cubic Y2O3 (Ia-3), Ca on Y's site next to a vacancy of O, charge 0, spin 1/2, on the Y site with 6 O at a mean 2.28 Å, about C1 symmetry, nucleus: Ca with 5 O at 2.27 to 2.36 Å, part of the defect, 4.22 Å from the atom with the most spin by PBEsol on HSE06 geometries (remark: the isotropic part lacks core polarization) -> isotropic hyperfine coupling constant a_iso of ⁴³Ca -22.2 MHz, anisotropic ⁴³Ca hyperfine constant b (A∥ = a + 2b) -2.24 MHz
C (Fd-3m, no. 227), Mo diffusing interstitially, path: the lowest for long-range travel, charge 0 by PBEsol (remark: the same calculation in r2SCAN missed its lab check) -> migration volume ΔVm = ∂Em/∂P 1.4 Å^3, biaxial strain sensitivity of the activation energy for migration, (001) plane, tension positive, signed minimum over orientations -330 meV/%, maximum ∂Em/∂ε_biax over orientations, (001) plane, tensile strain positive 100 meV/%, smallest signed change in migration barrier per unit tensile strain over all orientations, uniaxial stress along [110] -291 meV/%, largest (most positive) strain coefficient of the migration energy among orientations, under uniaxial tension along [110] 150 meV/%
clean Si(001)-2×1, band of the Ge-H stretch of GeH bonded to three Si (one mode per cell) at the reacting site after the step H2O(g) → OH* + H* (at the two atoms of one dimer (bare Si and bare Ge)), 2.4 nm² cell by r²SCAN+rVV10 (remark: not checked against measurements; the product may have lower forms) -> IR intensity per cell with the field normal to the surface 24 km/mol
A-type La2O3, (Zr_{La} + F_{O}) complex, charge +1, spin 1/2, on the O site with 6 La at a mean 2.73 Å, about C1 symmetry, nucleus: La with 6 O at 2.32 to 2.66 Å and 1 F at 2.76 Å, 4.08 Å from the atom with the most spin by DD-PBE0 on HSE06 geometries (remark: hardly checked against measurements for such a metal; the isotropic part lacks core polarization) -> isotropic hyperfine constant a_iso of ¹³⁹La 12.7 MHz, b(¹³⁹La) (A∥ = a_iso + 2b) 0.83 MHz
reaction 1/2 [ScCl3]2(g) + 12 Al(CH3)2Cl(g) → Al3Sc(s) + 6 Al(CH3)Cl2(g) + 3 AlCl(g) + 18 CH3(g) by optB88-vdW//rev-vdW-DF2 (remark: this method missed its lab check, putting depositions too far uphill) -> electronic energy change of the reaction, ΔE 37.80 eV, Gibbs free energy of reaction at 200 °C and 1 bar partial pressure of each gas 27.21 eV, Gibbs free energy of reaction at 300 °C and 1 bar partial pressure of each gas 25.36 eV, Gibbs free energy of reaction at 400 °C and 1 bar partial pressure of each gas 23.52 eV
the reaction EtCpH* → (EtCp)* + H* on Al-terminated Ni2Al3(10-11), EtCpH: 1-ethylcyclopentadiene by optB88-vdW//rev-vdW-DF2 (remark: not checked against measurements) -> energy change of the surface reaction, each species adsorbed on its own -0.32 eV
clean anatase TiO2(101), surface Ti atom (bonded to 5 O, and to F of the adsorbate; 0.7 Å below the adsorbate-free surface's top heavy atom; one of 2 alike) beside intact adsorbed ClF3, at a coverage of 0.86/nm² by r²SCAN ΔSCF on r²SCAN+rVV10 geometries (remark: its lab check passed, but had no case like this; its calibration, in a metal, may not carry over; at best metastable, as a reacted form is lower; less sure for a transition metal in a compound) -> EB(Ti 2p3/2) (adsorbate-free surface E_vac = 0, calibrated to one experimental line) 463.40 eV
the aqueous cleavage of the Zn-S bond of Zn(OH)(H2O)2-SH (a cluster model of ZnS) by H3PO4, 3 further explicit waters, etchant at 1 mol/L, a path on which the metal first binds the new group by r²SCAN-D4/SMD//B3LYP-D4 (remark: this method missed its lab check; the change with temperature is unreliable; the metal has fewer neighbors than in many solids, so may react far more easily than its film; the metal may hold too few waters; ωB97M-V's barriers on metals are below measured ones) -> log10 of the per-bond transition state theory rate in s⁻¹ at 80 °C in 1 M etchant 4.9, log10 of the per-bond transition state theory rate in s⁻¹ at 160 °C in 1 M etchant 6.4
coherent Si0.5Ge0.5/Si(001) heterostructure with Si0.5Ge0.5 strained to the substrate, Si atom (bonded to 2 Si at 2.35 to 2.61 Å and 2 Ge at 2.40 to 2.48 Å; 2.0 Å from the defect's centre; 4.6 Å into the Si0.5Ge0.5 from the interface) at a Si vacancy (charge -2; 3.5 Å into the Si0.5Ge0.5 from the interface) in a stack by HSE06 ΔSCF (remark: atoms' shifts narrowly missed their lab check; one small model of the interface; the frozen core made Si's shifts 12% too large in test molecules) -> EB(Si 2p) − ⟨EB⟩(Si 2p inside defect-free Si0.5Ge0.5) -0.70 eV
anosovite-type Ta3N5, point defect Co_{Ta}, Wyckoff position 4c, coordinated by 6 N at an average distance of 2.08 Å by G0W0@r²SCAN + r²SCAN relaxation energies (remark: less sure for a partly filled d or f shell; not converged with the cell's size; not checked against measurements) -> transition level ε(3+/2+) measured from the VBM 0.90 eV
subsurface interstitial H under the ferromagnetic Ni(111) surface, the most weakly bound atom of an adsorbed layer of 10.5 H atoms/nm² (5 per cell), with the others left on the surface, most stable site 2.15 to 4.3 Å deep by rev-vdW-DF2 -> frozen-host frequency of the lowest-lying of the three vibrational modes of the hydrogen atom 807 cm⁻¹, middle of the three vibrational frequencies of H (host atoms fixed) 815 cm⁻¹, highest of three vibrational eigenfrequencies with only the H atom free to move 826 cm⁻¹
amorphous oxide with a metal composition of In:Ga:Zn = 2:1:3, Ga atom (bonded to 4 O; 2.98 Å from the defect) at interstitial H (charge -1; as H on metal; nearest metals Zn at 1.7 Å, Ga at 1.8 Å, In at 2.6 Å, Ga at 3.0 Å and Zn at 3.0 Å) by r2SCAN (remark: such values missed their lab check; a learned potential made the glass; usually not the lowest form at this charge) -> ⁷¹Ga quadrupolar coupling constant C_Q 13.9 MHz, asymmetry parameter of the nuclear quadrupole interaction 0.76
amorphous Ga-Zn mixed oxide with a molar Ga-to-Zn ratio of 5:1, O atom (bonded to 3 Ga; 3.14 Å from the defect) at an O vacancy (charge 0; the missing O was bonded to 1 Ga and 2 Zn; nearest metals Ga at 1.5 Å, Zn at 1.6 Å, Zn at 2.5 Å, Ga at 3.2 Å and Ga at 3.5 Å) by r2SCAN (remark: not checked against measurements; a learned potential made the glass; with the core hole its sign may differ) -> initial-state oxygen 1s core-electron binding energy minus its mean value in the film without defects -0.61 eV, initial-state contribution to the O 1s binding energy shift, referenced to the same atom with no defect present -0.19 eV
bond-breaking step CH3CH2I* → C2H5* + iodine adatom on molybdenum (110) with a preadsorbed CH2CHCHCH2 density of 1.8 nm⁻², in-plane cell area 1.12 nm² by harmonic transition-state theory on r²SCAN+rVV10//rev-vdW-DF2 (remark: the same calculation in rev-vdW-DF2 missed its lab check on clean surfaces' barriers; the layer has a lower arrangement that the search missed; the saddle is mainly another motion than the bond's breaking; further bonds break past the saddle) -> log10 of the forward rate constant in s⁻¹ at 200 °C 11.3, log10 of the forward rate constant in s⁻¹ at 300 °C 11.5, log10 of the forward rate constant in s⁻¹ at 400 °C 11.7, log10 of the reverse reaction rate per site in s⁻¹ at unit coverages and 300 °C -8.7
amorphous Ga-Zn mixed oxide with a molar Ga-to-Zn ratio of 2:1, Zn atom (bonded to 5 O; 2.59 Å from the defect) at interstitial H (charge +1; as a hydroxyl; nearest metals Ga at 2.3 Å, Zn at 2.4 Å, Ga at 2.5 Å, Ga at 2.5 Å and Zn at 2.6 Å) by r2SCAN (remark: not checked against measurements; a learned potential made the glass; without the cell's charged background, about 0.2 eV higher per unit of positive charge; with the core hole its sign may differ) -> initial-state zinc 1s core-electron binding energy minus its mean value in the film without defects -0.14 eV, initial-state contribution to the Zn 1s binding energy shift, referenced to the same atom with no defect present 0.53 eV
intermediate of the gas-phase ligand exchange Ru(acac)2(CO)2 + AlCl3 → Ru(acac)Cl(CO)2 + Al(acac)Cl2, singlet, with both the old and the new bonds; acac: acetylacetonate by ωB97X-D3(BJ) -> Ru-O internuclear distance for the bond broken in going from reactants to products 2.12 Å, Ru–O Mayer BO (bond cleaved in the reaction) 0.20, Al-Cl internuclear distance for the bond broken in going from reactants to products 2.39 Å, Al–Cl Mayer BO (bond cleaved in the reaction) 0.53, Ru-Cl internuclear distance for the bond formed in going from reactants to products 2.36 Å, Mayer bond index of the Ru-Cl bond that the reaction creates 0.80
Al3Nb (I4/mmm, no. 139), Sb diffusion by exchange with a vacancy, occupying the Al lattice site, associated with a missing Al atom by RPBE on r²SCAN geometries (remark: not checked against measurements; activation energies built on it missed their lab check) -> Em in the (001) plane 1.06 eV, upper bound on the migration barrier for three-dimensional diffusion 1.90 eV, peak energy of the highest impurity–vacancy exchange step, measured from the most strongly bound impurity–vacancy pair 1.01 eV
aqueous-phase reaction of H3PO4 with SiH3–NHSiH3 (hydrogen-rich nitride or polysilazane cluster model) that breaks the Si–N bond, 1 M etchant, 3 more waters treated explicitly, associative channel by ωB97M-V/SMD//B3LYP-D4 (remark: this method missed its lab check) -> Gibbs free energy of the reactant complex relative to the separated reactants at 25 °C 32.5 kJ mol⁻¹, ΔG(INT) vs. separated reactants (adduct, 25 °C) -0.1 kJ mol⁻¹, Gibbs free energy of TS2 (Si–N bond cleavage) relative to the separated reactants at 25 °C 11.2 kJ mol⁻¹, Gibbs free energy of the product complex relative to the separated reactants at 25 °C -24.6 kJ mol⁻¹
P-for-Ta substitution in amorphous TaC, averaged over sites by RPBE on r²SCAN geometries (remark: not checked against measurements; a learned potential made the glass; some hops differ from the host atom's; sites were chosen for an easy hop of the host's atom) -> Eb(solute–V_Ta), neighbouring pair, positive for attraction 0.59 eV, vacancy-mechanism activation energy referenced to Ta self-diffusion, ΔEm − Eb with Eb positive for attraction -1.31 eV
bare Ti(0001), surface Ti atom (bonded to H and 9 Ti; 0.1 Å below the adsorbate-free surface's top heavy atom) beside reacted iPrOH (split into C3H7O (on Ti) and H (on Ti)), coverage 0.84 per nm² by PBEsol ΔSCF on r²SCAN+rVV10 geometries (remark: its lab check passed, but had no case like this; other products may be lower) -> Ti 2p3/2 core-level binding energy (CLBE, Fermi-level reference, aligned to one measured peak) 453.62 eV, Ti 2p3/2 CLS relative to the substrate component -0.11 eV
α-cristobalite SiO2(101) with 4.9 single silanols per nm², reaction Ga-O-H* + Ti(OMe)4 → Ga-O-Ti(OMe)3* + MeOH (next cycle's ligand exchange; following O-H* + GaMe3 → O-GaMe2* + CH4 and then O-GaMe2* + H2O → O-GaMe(OH)* + CH4 and then O-GaMe(OH)* + H2O → O-Ga(OH)2* + CH4; the grafted Ga is bonded to one O and one OH of the surface), 1.63 nm² cell by r²SCAN+rVV10 (remark: includes a rearrangement of the surface; other bonds change too; the reference surface relaxed to a lower form; the starting fragment isn't quite the equation's) -> zero-point energy correction to the adsorption energy before reaction 0.02 eV
Ag(001)/BaTiO3(001)/SrRuO3(001) capacitor, listed top to bottom, with SrO-ended SrRuO3 and tetragonal P4mm BaTiO3, in short circuit, 17 cation planes thick, ending in TiO2, cubic perovskite SrRuO3 and fcc Ag strained to fit the film, abrupt single-domain model, polarized away from the top interface, at the interface that the polarization points away from by r²SCAN+rVV10 (remark: not checked against measurements) -> areal density of O(film)–Ag(electrode) contacts 12.7 per nm², min. contact length (film O to electrode Ag) 2.34 Å, average O–Ag contact length (O in the film, Ag in the electrode) 2.34 Å, areal density of Ti(film)–Ag(electrode) contacts 25.4 per nm², min. contact length (film Ti to electrode Ag) 3.20 Å, average Ti–Ag contact length (Ti in the film, Ag in the electrode) 3.20 Å
gas-phase ligand-exchange reaction InF3 + SiH3N(CH3)2 → In(N(CH3)2)F2 + SiH3F by ωB97X-D3(BJ) -> 298 K reaction entropy at 1 bar -4.8 J/(mol K)
the gas-phase abstraction Mo((CH3)3CN)2Cl2 + OH → Mo(CH3C(CH2)(CH3)N)((CH3)3CN)Cl2 + H2O by transition-state theory with Eckart tunneling on ωB97M-V//ωB97X-D3(BJ) (remark: not checked against measurements) -> log10 of the high-pressure-limit rate constant (cm³ molecule⁻¹ s⁻¹) at 100 °C -12.7, log10 of the high-pressure-limit rate constant (cm³ molecule⁻¹ s⁻¹) at 200 °C -12.8, log10 of the high-pressure-limit rate constant (cm³ molecule⁻¹ s⁻¹) at 300 °C -12.8, log10 of the high-pressure-limit rate constant (cm³ molecule⁻¹ s⁻¹) at 400 °C -12.8
RhO(CH2CHCHCH2)* fragmentation step giving RhO* + CH2CHCHCH2* on an Rh(100) slab by rev-vdW-DF2 (remark: this method puts whole depositions too far uphill) -> energy change of the surface reaction, each species adsorbed on its own -0.02 eV
a 2-atom Nb cluster on bare monoclinic HfO2(-111), lowest form found, unreacted with the surface by HSE06+D3(BJ)//r²SCAN+rVV10 (remark: the same calculation in r2SCAN+rVV10 missed its lab check) -> per-atom atomization energy of the supported cluster, to free atoms and the bare surface 3.98 eV
added Be atom in a-Ti47N33O20, relaxed from the largest voids, site-averaged by RPBE on r²SCAN geometries (remark: the same calculation in r2SCAN missed its lab check; a learned potential made the glass; the glass settled further at some sites; single hops understate the barrier to diffusion) -> lowest barrier for a single hop 0.84 eV, transition-state solution energy for the easiest hop, relative to bulk beryllium 0.84 eV
reaction MoH2Cp2(g) + 4 Si2Cl6(g) → MoSi2(s) + 6 SiCl4(g) + 14/3 C2H2(g) + 2/3 CH4(g) by r²SCAN+rVV10//rev-vdW-DF2 (remark: this method missed its lab check, putting depositions too far uphill) -> electronic energy change of the reaction, ΔE 7.63 eV, Gibbs free energy of reaction at 200 °C and 1 bar partial pressure of each gas 2.77 eV, Gibbs free energy of reaction at 300 °C and 1 bar partial pressure of each gas 1.85 eV, Gibbs free energy of reaction at 400 °C and 1 bar partial pressure of each gas 0.93 eV
2H-MoTe2 (P63/mmc) with I on 2.08% of the Te sites (5.4×10²⁰ cm⁻³), bulk layered crystal, periodic array of neutral dopants, at the undoped r2SCAN+rVV10 lattice, site symmetry 3m by r²SCAN+rVV10 (remark: not checked against measurements) -> average first-shell distance around iodine 2.763 Å, displacement of the I atom from its ideal lattice site 0.04 Å, average nearest-neighbor distance of the replaced atom in the undoped crystal 2.722 Å
amorphous In-Zn oxide (In:Zn = 1:2), In atom (neighbours O at 2.11, 2.11, 2.14 and 2.19 Å; H at 1.88 Å; nearest metal Zn at 2.88 Å; 1.88 Å from the defect) at interstitial H (charge -1; as H on metal; nearest metals In at 1.9 Å, Zn at 2.0 Å, In at 2.2 Å, In at 3.2 Å and In at 3.2 Å) by HSE06 ΔSCF on r²SCAN geometries (remark: not checked against measurements; a learned potential made the glass; usually not the lowest form at this charge; without the cell's charged background, about 0.2 eV higher per unit of positive charge) -> In 3d core-level binding energy shift relative to the In average in the defect-free film -0.20 eV
MgO, point defect Hg_{Mg}, charge -1, spin 1/2, about Oh symmetry, nucleus: Mg with 6 O at 2.10 to 2.11 Å, 5.15 Å from the atom with the most spin, mean of 24 alike by PBEsol on HSE06 geometries (remark: the isotropic part lacks core polarization) -> isotropic HFCC of magnesium-25 -1.17 MHz, axial component b of the ²⁵Mg hyperfine tensor (A∥ = A_iso + 2b) -0.03 MHz
4H-SiC, (N_{i} + Ti_{Si}) complex, 4H polytype, quasi-cubic silicon site, +2 charge state, spin-1/2, approximately Cs symmetry by HSE06 -> total spin population on the C atoms 0.32 electrons, total spin population on the N atoms 0.52 electrons, total spin population on the Si atoms 0.16 electrons, total spin population on the Ti atoms -0.01 electrons